{"compound": "NiAuF", "space_group": "Pmn2_1, no. 31", "method": "DFT-r2SCAN", "calculated band gap in the presence of spin-orbit coupling [eV]": 0.00}